DFT results

## RbLiMoO4 [Cc]
r2SCAN shifted to the HSE06 gap results
static refractive index n(0): 1.71
electronic dielectric constant: 2.94
refractive index at a wavelength of 589 nm: 1.74
Δn(λ → ∞): 0.003
birefringence at 589 nm: 0.003
Abbe's number: 34

## Ca3K2Cl8 [C2/m, monoclinic]
r2SCAN+rVV10 shifted to the HSE06 gap results
static refractive index n(0): 1.58
electronic dielectric constant: 2.51
refractive index at a wavelength of 589 nm: 1.60
Δn(λ → ∞): 0.009
birefringence at 589 nm: 0.010
Abbe's number: 48

## SnZnBaS4 [Fdd2, orthorhombic]
r2SCAN+rVV10 shifted to the HSE06 gap results
static refractive index n(0): 2.24
electronic dielectric constant: 5.02
refractive index at a wavelength of 589 nm: 2.35
Δn(λ → ∞): 0.142
birefringence at 589 nm: 0.171
Abbe's number: 16

## Tl2Co(H2P2O7)2·2H2O [P-1]
r2SCAN+U shifted to the HSE06 gap results
static refractive index n(0): 1.64
electronic dielectric constant: 2.68
refractive index at a wavelength of 589 nm: 1.65
Δn(λ → ∞): 0.034
birefringence at 589 nm: 0.034
Abbe's number: 53

## Pb3Zn3TeO14P2 [P321, trigonal]
r2SCAN shifted to the HSE06 gap results
static refractive index n(0): 1.90
electronic dielectric constant: 3.62
refractive index at a wavelength of 589 nm: 1.94
Δn(λ → ∞): 0.006
birefringence at 589 nm: 0.006
Abbe's number: 36
measured: Pb3Zn3TeO14P2 (kuksite, Cmmm): refractive index 1.981 (at 589 nm, greatest principal value)

## UNaI6 [C2, monoclinic]
r2SCAN+U shifted to the HSE06 gap results
static refractive index n(0): 2.13
electronic dielectric constant: 4.55
refractive index at a wavelength of 589 nm: 2.22
Δn(λ → ∞): 0.004
birefringence at 589 nm: 0.411
direct absorption onset at α = 1 μm⁻¹: 1.85 eV

## TaZrBiO6 [P-31c, trigonal]
r2SCAN shifted to the HSE06 gap with spin–orbit coupling results
static refractive index n(0): 2.27
electronic dielectric constant: 5.14
refractive index at a wavelength of 589 nm: 2.36
Δn(λ → ∞): 0.062
birefringence at 589 nm: 0.054
Abbe's number: 18

## CuHoCaS3 [Cmcm, orthorhombic]
r2SCAN shifted to the HSE06 gap results
static refractive index n(0): 2.47
electronic dielectric constant: 6.09
refractive index at a wavelength of 589 nm: 2.62
Δn(λ → ∞): 0.068
birefringence at 589 nm: 0.071
direct absorption onset at α = 1 μm⁻¹: 2.89 eV

## tricalcium borate [Pnnm, orthorhombic]
r2SCAN shifted to the HSE06 gap results
static refractive index n(0): 1.67
electronic dielectric constant: 2.79
refractive index at a wavelength of 589 nm: 1.68
Δn(λ → ∞): 0.015
birefringence at 589 nm: 0.016
Abbe's number: 62

## Rb2B2P2O9 [P-1]
r2SCAN shifted to the HSE06 gap results
static refractive index n(0): 1.58
electronic dielectric constant: 2.48
refractive index at a wavelength of 589 nm: 1.59
Δn(λ → ∞): 0.018
birefringence at 589 nm: 0.019
Abbe's number: 91

## RbLa2CuSe3S [Cmcm]
r2SCAN+rVV10 shifted to the HSE06 gap results
static refractive index n(0): 2.44
electronic dielectric constant: 5.96
refractive index at a wavelength of 589 nm: 2.65
Δn(λ → ∞): 0.104
birefringence at 589 nm: 0.153
direct absorption onset at α = 1 μm⁻¹: 2.80 eV

## TiAg2RbF8 [P-1, triclinic]
r2SCAN shifted to the HSE06 gap results
static refractive index n(0): 1.97
electronic dielectric constant: 3.86
refractive index at a wavelength of 589 nm: 1.54
Δn(λ → ∞): 0.903
birefringence at 589 nm: 0.606
direct absorption onset at α = 1 μm⁻¹: 1.15 eV